Calculated properties

Task: estimate the RPBE result for substitutional Cu on Co sites at the Σ11 (113)[1-10] STGB in fluorite CoSi2 (solute coverage 1.07 atoms/nm²) (remark: not checked against measurements; the solute's site lies off the boundary plane).
Answer: segregation energy from the same sort of site in bulk CoSi2 (negative if bound) (most stable site) -0.08 eV